Calculated properties

formula  theory  plasma frequency ω$_{p}$ [eV]  r.m.s. band velocity at the Fermi level [×10⁶ m/s]  Allen–Dynes logarithmically averaged phonon energy [meV]  Allen–Dynes root-mean-square phonon frequency ω$_{2}$ [meV]  λ⟨(ħω)²⟩ [meV²]  energy below which phonons contribute 50% of the EPC constant λ [meV]
tau-boride Ti$_{3}$Ni$_{20}$B$_{6}$  r²SCAN  2.6  0.18  27  35  380  25